First-principles data

compound & space group & functional & E$_{form}$ [eV atom⁻¹] \\
\hline
RbCsIBr & Imm2 & DFT (r2SCAN) & -1.95 \\